Zr2GaC MAX phase; PBEsol; room-temperature resistivity: 25 μΩ cm
C54 TiGe2 in Fddd; PBEsol; room-temperature resistivity: 13 μΩ cm [experiment: resistivity 20 μΩ cm]
hexagonal Y3O in P6322, #182, keeping the Sc3O lattice; r²SCAN (remark: doubtful); room-temperature resistivity: 89 μΩ cm
orthorhombic Nb2B3 in Imm2, #44, keeping the W2B3 lattice; PBEsol; room-temperature resistivity: 21 μΩ cm
cubic Mo6CuAl in Pm-3, #200; r²SCAN; room-temperature resistivity: 65 μΩ cm
orthorhombic Ta2TiC3 in Immm, #71; r²SCAN; room-temperature resistivity: 17 μΩ cm
Rh4IrAl5 in P4/mmm; r²SCAN; room-temperature resistivity: 5 μΩ cm
MgCu2-type ScNi2; r²SCAN; room-temperature resistivity: 27 μΩ cm
orthorhombic Ta2WGe2Si4 in C222, #21; PBEsol; room-temperature resistivity: 30 μΩ cm
Ag7In in Fm-3m; r²SCAN; room-temperature resistivity: 4 μΩ cm
NbCoSi in P4/nmm; PBEsol; room-temperature resistivity: 23 μΩ cm
trigonal Zr6C2B in P-31m, #162; r²SCAN; room-temperature resistivity: 36 μΩ cm
tetragonal Sc3S4 in I4/mmm, #139, (100) biaxial strain, ε = -1.6%; PBEsol; room-temperature resistivity: 20 μΩ cm
ZrAg5Ga in P4/mmm; PBEsol; room-temperature resistivity: 55 μΩ cm
SrPtAl2Si in I4mm; PBEsol; room-temperature resistivity: 17 μΩ cm
trigonal Ta3VW2C3 in P3m1, #156; r²SCAN; room-temperature resistivity: 24 μΩ cm